DFT results

| Crystal | Space group | Case | Method | Result |
|---|---|---|---|---|
| SrIn2I4 | C2/m | (100) surface, 18.2 Å film | DFT-r2SCAN | conduction band minimum below the vacuum level 3.11 eV |
| InTlSc<sub>2</sub>Se<sub>4</sub> | P2/m | - | r2SCANh+SOC | average volume per atom 25.8 Å³ per atom |